α-cristobalite SiO2(101) with 4.9 single Si-OH groups per nm², reaction Cr(CO)6 → Cr(CO)5* + CO (neutral ligand's displacement), 1.63 nm² supercell by RPBE//r2SCAN+rVV10 (remark: not checked against measurements) => energy barrier measured from the adsorbed state 1.71 eV, apparent activation energy (TS relative to the separated reactants) 1.99 eV, activation energy of the reverse reaction starting from the adsorbed products 0.64 eV, energetic span δE, max(E_j − E_i) with state j after state i, desorption included 1.99 eV